Computed values

Compound & Symmetry & Method & ρ$_{calc}$ [g/cm3] \\
\hline
Nb$_{3}$Ba$_{4}$O$_{12}$ & P6$_{3}$mc, #186 & DFT-r2SCAN & 5.99 \\